CsRbOs4O12 in I-4m2 by MACE-MPA-0 (machine-learned potential) (remark: doubtful) → elastic stiffness coefficient c44 70.56 GPa, Poisson's ratio νH in the Hill approximation 0.285, polycrystalline longitudinal sound velocity 5.206 km/s, aggregate shear-wave velocity VS 2.856 km/s, Debye temperature derived from elastic moduli 384.1 K
TiNbO4 in P-421m by MACE-MPA-0 (machine-learned potential) → elastic stiffness coefficient c44 72.00 GPa, Poisson's ratio νH in the Hill approximation 0.332, polycrystalline longitudinal sound velocity 7.723 km/s, aggregate shear-wave velocity VS 3.875 km/s, Debye temperature derived from elastic moduli 572.8 K
Sr2InSbO6 in P4/mmm by PBE+D3(BJ) → elastic stiffness coefficient c44 27.60 GPa, Poisson's ratio νH in the Hill approximation 0.305, polycrystalline longitudinal sound velocity 5.808 km/s, aggregate shear-wave velocity VS 3.075 km/s, Debye temperature derived from elastic moduli 422.1 K
LiMg2Hg in Fm-3m by r2SCAN+D3(BJ) → elastic stiffness coefficient c44 57.44 GPa, Poisson's ratio νH in the Hill approximation 0.223, polycrystalline longitudinal sound velocity 4.138 km/s, aggregate shear-wave velocity VS 2.471 km/s, Debye temperature derived from elastic moduli 306.9 K
NbSiC2 in R3m by PET-MAD-S 1.6 (machine-learned potential) → elastic stiffness coefficient c44 67.99 GPa, Poisson's ratio νH in the Hill approximation 0.287, polycrystalline longitudinal sound velocity 8.170 km/s, aggregate shear-wave velocity VS 4.463 km/s, Debye temperature derived from elastic moduli 643.8 K
B1 ScSb by DFT-LDA → elastic stiffness coefficient c44 24.69 GPa, Poisson's ratio νH in the Hill approximation 0.279, polycrystalline longitudinal sound velocity 4.759 km/s, aggregate shear-wave velocity VS 2.637 km/s, Debye temperature derived from elastic moduli 304.7 K
LiZnPO4 in I-4 by PET-OMat-S (machine-learned potential) → elastic stiffness coefficient c44 40.50 GPa, Poisson's ratio νH in the Hill approximation 0.305, polycrystalline longitudinal sound velocity 5.563 km/s, aggregate shear-wave velocity VS 2.948 km/s, Debye temperature derived from elastic moduli 424.9 K
Ti5HfCN5 in P3m1 by PET-OMAD-S (machine-learned potential) → elastic stiffness coefficient c44 195.3 GPa
ScAu2 in P6/mmm, at a pressure of 3 GPa by MACE-MPA-0 (machine-learned potential) → elastic stiffness coefficient c44 8.82 GPa, Poisson's ratio νH in the Hill approximation 0.446, polycrystalline longitudinal sound velocity 3.070 km/s, aggregate shear-wave velocity VS 0.956 km/s, Debye temperature derived from elastic moduli 121.3 K
Hg6S5Se in P3m1 by MACE-MPA-0 (machine-learned potential) → elastic stiffness coefficient c44 12.19 GPa
Zn6SeSTe4 in P3 by Stillinger-Weber (force field) → elastic stiffness coefficient c44 26.22 GPa, Poisson's ratio νH in the Hill approximation 0.326, polycrystalline longitudinal sound velocity 4.637 km/s, aggregate shear-wave velocity VS 2.358 km/s, Debye temperature derived from elastic moduli 265.8 K
LiScF4 in R-3m by SevenNet-l3i5 (machine-learned potential) → elastic stiffness coefficient c44 36.68 GPa